transition-state theory on ωB97M-V//r2SCAN+rVV10 gives the reaction O-[C4H12NSi]* + HfI4 → O-HfI3* + [C4H12NSi]I at a full inhibitor layer of bis(dimethylamino)dimethylsilane (bound by SiMe2(NMe2)2 + H* → SiC4H12N* + C2H7N; 2.1 per nm²) on amorphous SiO2 with 4.1 OH per nm² (1.45 nm² cell, gas at 10 Pa) (remark: not checked against measurements; one patch of a glass that a learned potential made; the slab has a lower form; with estimated vibrations) a log10 of the net rate per site in s⁻¹ at 150 °C, ignoring competing reactions of -10.2, a log10 of the net rate per site in s⁻¹ at 250 °C, ignoring competing reactions of -8.5 and a log10 of the net rate per site in s⁻¹ at 350 °C, ignoring competing reactions of -7.4.
transition-state theory on rev-vdW-DF2//r2SCAN+rVV10 predicts that the reaction [C5H7O2]* + HfCpCl3 → Cl* + [C5H7O2]Hf(C5H5)Cl2 (HfCpCl3 = trichloro(cyclopentadienyl)hafnium) at a full inhibitor layer of acetylacetone (enol) (bound by Hacac + NH2* → C5H7O2* + NH3; 3.4 per nm²), less one molecule per cell, on NH₂/NH-terminated amorphous Si₃N₄ (4.3 NH₂/nm², 4.3 NH/nm²) (1.16 nm² cell, gas at 10 Pa) (remark: not checked against measurements; its edge-sharing tetrahedra may be unusually reactive; one patch of a glass that a learned potential made; the slab has a lower form; with estimated vibrations) has a log10 of the net rate per site in s⁻¹ at 150 °C, ignoring competing reactions of -20.9, a log10 of the net rate per site in s⁻¹ at 250 °C, ignoring competing reactions of -17.6 and a log10 of the net rate per site in s⁻¹ at 350 °C, ignoring competing reactions of -15.4.
transition-state theory on r2SCAN+rVV10 gives the reaction Ru(EtCp)2 → C14H17Ru* + H* (by C-H scission; Ru(EtCp)2 = bis(ethylcyclopentadienyl)ruthenium) at a full inhibitor layer of pentanenitrile (bound by BuCN → C5H8N* + ½ H2; 2.5 per nm²), less one molecule per cell, on clean ruthenium (0001) surface (1.57 nm² cell, gas at 10 Pa) (remark: not checked against measurements; assumes that the H is carried off; with estimated vibrations) a log10 of the net rate per site in s⁻¹ at 150 °C, ignoring competing reactions of 2.5, a log10 of the net rate per site in s⁻¹ at 250 °C, ignoring competing reactions of 1.9 and a log10 of the net rate per site in s⁻¹ at 350 °C, ignoring competing reactions of 1.4.
transition-state theory on r2SCAN+rVV10 predicts that the reaction O-H* + Ru(EtCp)(dmpd) → O-Ru(dmpd)* + EtCpH (Ru(EtCp)(dmpd) = (2,4-dimethylpentadienyl)(ethylcyclopentadienyl)ruthenium) on a-HfO₂ slab with 6.7 surface OH per nm² (1.19 nm² cell, gas at 10 Pa) (remark: this method missed its lab check on sticking probabilities; crowded by its periodic images; one patch of a glass that a learned potential made; with estimated vibrations) has a log10 of the net rate per site in s⁻¹ at 150 °C, ignoring competing reactions of -11.5, a log10 of the net rate per site in s⁻¹ at 250 °C, ignoring competing reactions of -8.4, a log10 of the net rate per site in s⁻¹ at 350 °C, ignoring competing reactions of -7.4 and a log10 of the net rate per site in s⁻¹ at 450 °C, ignoring competing reactions of -6.7.
transition-state theory on r2SCAN+rVV10 predicts that the reaction [C6H6N]* + Mo(CO)6 → [C6H6N]Mo(CO)5* + CO at a full inhibitor layer of aniline (bound by aniline + OH* → C6H6N* + H2O; 4.5 per nm²), less one molecule per cell, on amorphous Al2O3 with 7.2 OH per nm² (1.11 nm² cell, gas at 10 Pa) (remark: not checked against measurements; one patch of a glass that a learned potential made; the slab has a lower form; with estimated vibrations) has a log10 of the net rate per site in s⁻¹ at 150 °C, ignoring competing reactions of -15.8, a log10 of the net rate per site in s⁻¹ at 250 °C, ignoring competing reactions of -12.8 and a log10 of the net rate per site in s⁻¹ at 350 °C, ignoring competing reactions of -10.8.
transition-state theory on rev-vdW-DF2//r2SCAN+rVV10 predicts that the reaction MoF6 → MoF6* (between the inhibitors) at a full inhibitor layer of acetylacetone (enol) (bound by Hacac → C5H7O2* + ½ H2; 2.7 per nm²) on clean tungsten (110) surface (1.48 nm² cell, gas at 10 Pa) (remark: not checked against measurements; each molecule is taken to wait as the bound ion; from a constrained structure, not a true saddle; the adsorbed precursor is ionized, so this holds only at about one per cell; the inhibitors move aside, over an unknown barrier; the product can fall back, so it assumes a further step that takes 1 s; the top may be a constrained point on the way into the layer; with estimated vibrations) has a log10 of the net rate per site in s⁻¹ at 250 °C, ignoring competing reactions of -2.6, a log10 of the net rate per site in s⁻¹ at 400 °C, ignoring competing reactions of -4.9 and a log10 of the net rate per site in s⁻¹ at 550 °C, ignoring competing reactions of -6.3.
transition-state theory on r2SCAN+rVV10 gives the reaction [C6H13S]* + MoCl5 → Cl* + [C6H13S]MoCl4 at a full inhibitor layer of hexanethiol (bound by HexSH → C6H13S* + ½ H2; 5.6 per nm²), less one molecule per cell, on clean (100) surface of TiN (1.78 nm² cell, gas at 10 Pa) (remark: not checked against measurements; from a constrained structure, not a true saddle; the adsorbed precursor is ionized, so this holds only at about one per cell; the products lie above the transition state; with estimated vibrations) a log10 of the net rate per site in s⁻¹ at 250 °C, ignoring competing reactions of 4.1, a log10 of the net rate per site in s⁻¹ at 400 °C, ignoring competing reactions of 3.5 and a log10 of the net rate per site in s⁻¹ at 550 °C, ignoring competing reactions of 2.7.